{"formula": "gaseous Ta(OMe)5", "xc": "PBE0-D3(BJ)", "shortest Ta-O distance, centre to ligand [Å]": 1.887, "longest Ta-O bond length, centre to ligand [Å]": 1.918, "central Ta atomic charge from intrinsic atomic orbitals [e]": 1.85, "net Bader charge on the Ta center [e]": 3.02}
{"formula": "gaseous Ta(O)H(OiPr)2⁺", "case": "doublet, rearranged, cation of: hydridodiisopropoxooxotantalum", "xc": "ωB97X-D3(BJ)", "shortest Ta–O distance [Å]": 1.816, "shortest Ta–H distance [Å]": 2.808}
{"formula": "gaseous Ta(OEt)5", "case": "name: pentaethoxotantalum", "xc": "ωB97X-D3(BJ)", "shortest distance from the central tantalum atom to a ligand oxygen atom [Å]": 1.910, "longest center-to-ligand Ta–O distance [Å]": 1.920, "min ∠O-Ta-O [°]": 86, "max. bond angle O-Ta-O [°]": 173}
{"formula": "gaseous Ta(OEt)4⁻", "case": "singlet, anion of: tetraethoxotantalum", "xc": "ωB97X-D3(BJ)", "shortest distance from the central tantalum atom to a ligand oxygen atom [Å]": 1.945, "longest center-to-ligand Ta–O distance [Å]": 1.968, "min ∠O-Ta-O [°]": 88, "max. bond angle O-Ta-O [°]": 172}
{"formula": "gaseous TaO(OH)", "case": "name: hydroxooxotantalum", "xc": "ωB97X-D3(BJ)", "shortest distance from the central tantalum atom to a ligand oxygen atom [Å]": 1.700, "longest center-to-ligand Ta–O distance [Å]": 1.871, "O–Ta–O angle [°]": 111}
{"formula": "gaseous TaO(OMe)⁺", "case": "doublet, cation of: methoxooxotantalum", "xc": "ωB97X-D3(BJ)", "shortest distance from the central tantalum atom to a ligand oxygen atom [Å]": 1.678, "longest center-to-ligand Ta–O distance [Å]": 1.799, "O–Ta–O angle [°]": 104}
{"formula": "gaseous TaO(OMe)3", "case": "name: trimethoxooxotantalum", "xc": "ωB97X-D3(BJ)", "shortest distance from the central tantalum atom to a ligand oxygen atom [Å]": 1.726, "longest center-to-ligand Ta–O distance [Å]": 1.900, "min ∠O-Ta-O [°]": 108, "max. bond angle O-Ta-O [°]": 111}
{"formula": "gaseous TaO(OH)⁻", "case": "doublet, anion of: hydroxooxotantalum", "xc": "ωB97X-D3(BJ)", "shortest distance from the central tantalum atom to a ligand oxygen atom [Å]": 1.744, "longest center-to-ligand Ta–O distance [Å]": 1.965, "O–Ta–O angle [°]": 125}